1. CdHfSi2O7 (No. 5), -0.8% (100) biaxial strain: PET-OMat-S (machine-learned potential) strain energy per atom 1.033 meV/atom, mean biaxial stress (tension positive) -1.681 GPa